compound  space group  system  functional  remark  result
alpha-quartz SiO₂  -  (V_Si–Hᵢ) defect complex, μ_tot(q = -2) = 1 μB, μ_tot(q = -3) = 0 μB, q = -2 in a metastable atomic configuration  DD-r2SCAN  one charge is never the lowest (negative U); an unsure charge correction  (2−/3−) charge transition level above the VBM 6.16 eV; (2−/3−) charge transition level below the CBM 4.42 eV
amorphous Ga-Zn-O with Ga:Zn = 1:5  -  O atom (bonded to 2 Ga and 1 Zn at 1.84 to 1.88 Å), pristine, quenched model 4  HSE06 on r2SCAN geometries  such values missed their lab check; a learned potential made the glass  C_Q(¹⁷O) 4.97 MHz
vapor-phase conversion of NiCl₂ and GeH₄ into NiHCl and GeH₃Cl by exchange of ligands  -  -  transition-state theory with Eckart tunneling on r2SCAN-D4//ωB97X-D3(BJ)  not checked against measurements  log10 k_HPL at 100 °C (k in cm³/molecule/s) -21.1; log10 k_HPL at 200 °C (k in cm³/molecule/s) -18.8; log10 k_HPL at 300 °C (k in cm³/molecule/s) -17.4; log10 k_HPL at 400 °C (k in cm³/molecule/s) -16.5
zincite (ZnO)  -  (Ag_Zn–S_O) defect complex, charge 0, spin 1/2, about C3v symmetry, nucleus: O with 4 Zn at 2.01 to 2.02 Å, 2.67 Å from the atom with the most spin  DD-PBE0 on HSE06 geometries  -  ¹⁷O isotropic hyperfine coupling constant -22.2 MHz; uniaxial hyperfine constant b of the oxygen-17 nucleus (A∥ = a + 2b) -4.84 MHz; e²qQ/h for ¹⁷O -0.69 MHz; spin density integrated over the atom's Voronoi cell 0.031 electrons
P dopant at the coincidence-matched Ru(0001)–Ti(0001) heterointerface  -  one solute per 1.01 nm² of interface, lattice-matched at 16:13 surface cells with a 13.9° twist, mismatch strain of 2.2% and 2.2% taken up by Ti  PBEsol  not checked against measurements; an idealized interface, with no sites tried inside the Ti; a lower structure may exist  lowest segregation energy, referenced to a substitutional site in bulk Ru (negative values favour segregation) -1.57 eV
amorphous indium gallium zinc oxide with an atomic ratio of In:Ga:Zn = 5:1:3  -  O atom (neighbours Ga at 1.89 Å (which has 5 O), In at 2.11 Å (4 O), In at 2.42 Å (6 O), In at 2.61 Å (6 O); 2.82 Å from the defect) at an O vacancy with one H 2.5 Å away (charge -1; as H on metal; the missing O was bonded to 2 In, 1 Ga and 1 Zn; the metals nearest to the vacant site are In at 1.8 Å, In at 1.9 Å, In at 2.7 Å, In at 3.3 Å and Ga at 3.6 Å)  r2SCAN  not checked against measurements; a learned potential made the glass; it may ionize in a larger cell; metals trap two of the electrons, and in HSE06 such forms are almost never as stable as charge +1; without the cell's charged background, about 0.2 eV higher per unit of positive charge; with the core hole its sign may differ  initial-state O 1s core-level shift (CLS) from the mean O binding energy in the defect-free film -1.01 eV; defect-induced initial-state shift in the O 1s binding energy of the same atom -1.18 eV
wurtzite AlN  P6₃mc  (Si_Al–Nᵢ) defect complex, charge +1, spin 1/2, about Cs symmetry, nucleus: Si with 4 N at 1.70 to 1.76 Å, part of the defect, 1.7 Å from the atom with the most spin  r2SCAN on HSE06 geometries  -  spin density integrated over the atom's Voronoi cell 0.012 electrons
porous organosilicate glass (SiCOH) with two methyl groups to three Si (modelled as Si27C18O45H54)  -  reaction Si-CH3 + CH3OH → Si-OCH3 + CH4 of one molecule with one Si-CH3 bond, at one 1.84 Å bond picked as typical, with the attacked Si bonded to 3 O and 1 C, and the leaving C to 3 H and 1 Si at angles of 109°, 111° and 112° to the bond  r2SCAN+rVV10  the glass is a bond-switching model  ZPVE contribution to the reactant-complex energy (w.r.t. the infinitely separated molecule and glass) 0.04 eV; ZPE correction to the TS energy (relative to the gas-phase molecule and the empty glass) -0.07 eV; ZPE correction to the reaction energy (relative to the free gas and the empty glass, by-product removed to the gas phase) -0.02 eV
wurtzite GaN  -  point defect Ag_Ga, charge 0, spin 1, about Cs symmetry, nucleus: Ga with 4 N at 1.92 to 1.96 Å, 3.86 Å from the atom with the most spin, mean of 2 alike  HSE06  the isotropic part lacks core polarization  gallium-69 contact hyperfine constant -11.8 MHz; b(⁶⁹Ga) (axial hf term, A∥ = a + 2b) 1.22 MHz
hydroxylated monoclinic HfO₂(-111) surface (2.3 terminal OH/nm², 2.3 bridging OH/nm²)  -  surface O atom (bonded to H and Hf, and to Si of the adsorbate; accepting an H bond from O; level with the adsorbate-free surface's top heavy atom) beside intact adsorbed SiH3(NMe2), θ = 0.76 nm⁻²  r2SCAN on r2SCAN+rVV10 geometries  -  Bader charge on O in the ground state -1.39 e; Bader atomic charge q(O) in the core-hole final state, hole charge counted -0.86 e
Al3Sc  Pm-3m  randomly placed Nb atoms on Sc sites, 12.0 per 100 lattice sites, or 48% of the Sc sites  PBEsol  -  crystal density 3.80 g/cm3; ΔV/V0 vs. the defect-free crystal with equal site count (uncertainty ≥ 0.5 percentage points) -4.0 %
layer-doped t-HfO₂ (P42/nmc, Y cation fraction 6.25%, adjacent cation planes parallel to the polar phase's ac plane filled in succession, charge compensated by vacancies on 1.56% of the O sublattice)  -  Hf₃₀Y₂O₆₃ periodic cell, no epitaxial constraint, relaxed lattice  r2SCAN  the same calculation in r2SCAN+rVV10 missed its lab check; the tetragonal cell is distorted, and is tetragonal only on average; the cell is held, and may deform if free; functionals disagree widely  ⟨ε^S⟩, static relative permittivity 62.6; ε_min^S (static, smallest principal value) 20.1; intermediate principal component of the static permittivity tensor (clamped) 56.6; maximum principal value of the clamped static dielectric tensor (constant strain) 111.1
bare zinc-blende ZnS(110)  -  surface Zn atom (bonded to 2 S, and to O of the adsorbate; 0.4 Å below the adsorbate-free surface's top heavy atom; one of 2 alike) beside reacted O3 (split into 3 × O (on S and Zn)), θ = 0.82 nm⁻²  PBEsol ΔSCF on r2SCAN+rVV10 geometries  its lab check passed, but had no case like this; other products may be lower  Zn 2p3/2 chemical shift referenced to the substrate's own Zn 2p3/2 line 0.05 eV
gas-phase proton-transfer reaction Ni(OH)Cl + H₂O → Ni(OH)₂ + HCl  -  -  collision-limit rate theory on PW6B95-D3(BJ)//ωB97X-D3(BJ)  the same calculation in ωB97M-V missed its lab check on rates; no saddle was found, and the real rate may be far lower  upper-bound log₁₀[k∞(100 °C)/(cm³ molec⁻¹ s⁻¹)] -20.5; upper-bound log₁₀[k∞(200 °C)/(cm³ molec⁻¹ s⁻¹)] -18.2; upper-bound log₁₀[k∞(300 °C)/(cm³ molec⁻¹ s⁻¹)] -16.7; upper-bound log₁₀[k∞(400 °C)/(cm³ molec⁻¹ s⁻¹)] -15.6
Ru(0001) with a quarter monolayer of atomic oxygen adsorbed at hcp hollows in a (2×2) arrangement  -  C atom (bonded to 3 H and Pt; C-Pt 2.12 Å) of intact adsorbed Pt(MeCp)Me3, θ = 0.99 nm⁻²  PBEsol ΔSCF on r2SCAN+rVV10 geometries  not checked against measurements; partly dissociated, with a bond stretched by over 18%  C 1s binding energy plus the adsorbate-free surface's work function, minus the 1s binding energy of C bonded to 3 H and Pt in gas-phase Pt(MeCp)Me3 -0.86 eV
hydroxylated α-Al₂O₃(0001), with 15.3 bridging OH per nm²  -  reaction O-H* + Y(MeCp)3 → O-Y(MeCp)2* + MeCpH (first ligand exchange), 1.37 nm² supercell  r2SCAN+rVV10  a ligand has slipped in that state  ZPE contribution to the adsorption energy of the intact reactant -0.02 eV
the reaction CH3NH* → CH2NH* + H* on Al-terminated D023-ZrAl3(110)  -  -  harmonic transition-state theory on optB88-vdW//rev-vdW-DF2  the same calculation in rev-vdW-DF2 missed its lab check on barriers  base-10 logarithm of the forward reaction rate constant in s⁻¹ at 200 °C -7.7; base-10 logarithm of the forward reaction rate constant in s⁻¹ at 300 °C -4.2; base-10 logarithm of the forward reaction rate constant in s⁻¹ at 400 °C -1.6; lg(k_rev/s⁻¹) at 300 °C, site-normalised, unit coverages 3.0
cubic Al  Fm-3m  randomly distributed substitutional Ti on Al sites, 12.0 for every 100 atomic sites of the perfect crystal  PBEsol  -  typical Ti–Ti NN distance 2.88 Å; typical dNN(Ti→Al) 2.76 Å; typical Al–Al NN distance 2.79 Å
hexagonal MoC  P-6m2  Zn solute, chemical potentials bounded by the elemental phases or spontaneous vacancy formation, competing compounds not considered  PBEsol on r2SCAN geometries  the same calculation in r2SCAN missed its lab check; this route is in doubt  equilibrium activation energy for diffusion by the Mo vacancy mechanism, relative to its most stable site (Mo-rich limit) 8.70 eV; activation energy for Mo-vacancy-mediated diffusion at equilibrium under C-rich conditions, referenced to the most stable site 8.25 eV
4H-SiC  P63mc  interstitial Zn, 4H polytype, neutral  HSE06  from a small supercell, whose images affect the defect strongly  d(Zn–Si) to the closest Si atom 2.09 Å; Zn–Si stretching force constant for the nearest Si atom 16.6 eV/Å²; d(Zn–Si) for the 2nd closest Si atom 2.25 Å; radial Zn–Si force constant kr (2nd closest neighbouring Si atom) 10.1 eV/Å²
rhombohedral LaAlO3  R-3c  C on La's site, with the pure elements as reservoirs  rev-vdW-DF2 with HSE06 band edges  not checked against measurements  midgap formation energy 10.66 eV; most stable charge state with the Fermi level at midgap 1 e
Si(SiH₃)₃–Cl + HF reaction in water (Si–Cl cleavage, cluster model of Si following a halogen etch)  -  3 added explicit waters, c(etchant) = 1 mol/L, along the associative path  ωB97M-V/C-PCM//B3LYP-D4  this method missed its lab check; no saddle was found, so a constrained structure stands in for it  ΔG of TS2 vs. separated reactants (Si–Cl cleavage, 25 °C) 21.9 kJ/mol
amorphous Si2N2O with 1.7 NH2, 3.4 OH and 3.4 NH per nm²  -  etch step (*N)(*O)2SiF + HF(g) → (*N)(*O)SiF2 + *OH (HF breaking the Si-O back bond), at the Si that starts bonded to F at 1.59, O at 1.62, O at 1.62 and N at 1.70 Å, whose 1.62 Å bond breaks, 1.18 nm² cell  r2SCAN+rVV10  one patch of a glass that a learned potential made; one site of one small amorphous model; the surface is metastable, as it has a lower form  vibrational zero-point correction to ΔE‡ with respect to the pre-reaction adsorption complex -0.04 eV; zero-point vibrational energy (ZPVE) contribution to the transition state energy relative to isolated reactants 0.03 eV; change in zero-point energy upon adsorption, before reaction 0.07 eV
aqueous cleavage of the Ge-O bond of GeH2(GeH3)-OH (a cluster model of germanium) by OH⁻  -  3 added explicit waters, c(etchant) = 1 mol/L, along the associative path  r2SCAN-D4/SMD//B3LYP-D4  this method missed its lab check; the change with temperature is unreliable  log10 of the per-bond transition state theory rate in s⁻¹ at 80 °C in 1 M etchant 6.2